{"formula": "amorphous Ga-Zn oxide (Ga:Zn = 1:5)", "case": "Zn atom (bonded to 4 O; 3.54 Å from the defect) at interstitial H (charge -1; as a hydroxyl; nearest metals Zn at 2.4 Å, Zn at 2.6 Å, Zn at 2.7 Å, Zn at 2.7 Å and Zn at 2.7 Å)", "xc": "r2SCAN", "remark": "such values missed their lab check; a learned potential made the glass; metals trap two of the electrons, and in HSE06 such forms are almost never as stable as charge +1; includes a lasting rearrangement of the glass", "quadrupole coupling C_Q of ⁶⁷Zn [MHz]": 31.4, "field-gradient asymmetry η": 0.51}
{"formula": "amorphous In-Zn oxide (In:Zn = 1:2)", "case": "Zn atom (bonded to 4 O at 1.90 to 2.15 Å), defect-free, quenched sample 4", "xc": "HSE06 on r2SCAN geometries", "remark": "such values missed their lab check; a learned potential made the glass", "quadrupole coupling C_Q of ⁶⁷Zn [MHz]": 27.6}
{"formula": "amorphous Ga-Zn oxide (Ga:Zn = 1:1)", "case": "Zn atom (bonded to 4 O; to 5 O without the defect; 2.14 Å from the defect) at an O vacancy (charge 0; the missing O was bonded to 1 Ga and 2 Zn; nearest metals Ga at 1.5 Å, Zn at 1.8 Å, Zn at 2.1 Å, Ga at 2.8 Å and Ga at 3.3 Å)", "xc": "r2SCAN", "remark": "such values missed their lab check; a learned potential made the glass", "quadrupole coupling C_Q of ⁶⁷Zn [MHz]": 11.7, "field-gradient asymmetry η": 0.39}
{"formula": "a-InZnO (In:Zn = 1:5)", "case": "Zn atom (bonded to 4 O at 1.94 to 2.21 Å), quenched, defect-free, sample ID 4", "xc": "r2SCAN", "remark": "such values missed their lab check; a learned potential made the glass; the sign means little, as η is near 1", "quadrupole coupling C_Q of ⁶⁷Zn [MHz]": 13.9, "field-gradient asymmetry η": 0.98}